Simulation summary

At the DFT (r2SCAN) level, the V_Al× defect in ordered In₀.₅Al₀.₅N in No. 33 shows a vacancy-induced change in total magnetic moment of 3 μB.